First-principles data

At the EAM (force field) level, the TaMo$_{4}$(010) surface (Fmmm) (6.7 Å film) shows a γ$_{surf}$ of 2.14 J/m2.

At the PBE level, the B1 aluminum nitride(001) surface (10.1 Å film) (remark: doubtful: it includes the strain energy of another functional's geometry) shows a γ$_{surf}$ of 1.25 J/m2.

At the PET-OMAD-S (machine-learned potential) level, the Hf$_{6}$C$_{5}$(110) surface (C2/m) (4.7 Å film) shows a γ$_{surf}$ of 2.67 J/m2.

At the PBE level, the AuCd-type MoIr(100) surface (13.4 Å film) shows a γ$_{surf}$ of 2.49 J/m2.

According to LDA, the (10-10) surface of wurtzite ZnS (P63mc) (9.8 Å film) has a γ$_{surf}$ of 0.60 J/m2.

According to LDA, the Al$_{2}$PAs(11-20) surface (R3m) (13.8 Å film) (remark: doubtful: it includes the strain energy of another functional's geometry) has a γ$_{surf}$ of 0.98 J/m2.

According to MACE-MPA-0+D3(BJ) (machine-learned potential), the YbMg$_{2}$Sb$_{2}$(0001) surface (P-3m1) (7.4 Å film) has a γ$_{surf}$ of 0.80 J/m2.

According to WC, the Pt$_{2}$AuAg(010) surface (C2/m) (4.2 Å film) (remark: doubtful: it includes the strain energy of another functional's geometry) has a γ$_{surf}$ of 2.09 J/m2.

At the PBEsol level, the Co$_{2}$Ni$_{3}$(001) surface (Immm) (6.1 Å film) shows a γ$_{surf}$ of 2.92 J/m2.

According to r2SCAN+SOC, the LaB$_{5}$C(110) surface (P4mm) (11.8 Å film) (remark: doubtful: it includes the strain energy of another functional's geometry) has a γ$_{surf}$ of 1.97 J/m2.

According to PBE, the InLiO(110) surface (P4/mmm) (10.7 Å film) has a γ$_{surf}$ of 0.37 J/m2.

At the PET-OMat-S (machine-learned potential) level, the (010) face of NiSb$_{2}$ (nickel diantimonide) (Pnnm) (6.3 Å film) shows a γ$_{surf}$ of 0.74 J/m2.

At the SevenNet-l3i5 (machine-learned potential) level, the Co$_{2}$PAs(010) surface (Pmn2$_{1}$) (5.2 Å film) shows a γ$_{surf}$ of 1.57 J/m2.

At the PBE level, the InAl$_{2}$N$_{3}$(11-20) surface (P3m1) (6.5 Å film) shows a γ$_{surf}$ of 1.51 J/m2.

At the r2SCAN+D4 level, the Cd$_{2}$ZnS$_{2}$Se(100) surface (I-4m2) (4.1 Å film) (remark: doubtful: it includes the strain energy of another functional's geometry) shows a γ$_{surf}$ of 0.44 J/m2.

At the PBE level, the (11-20) surface of PbSb2O6-type CaSb2O6 (P-31m) (8.0 Å film) shows a γ$_{surf}$ of 1.20 J/m2.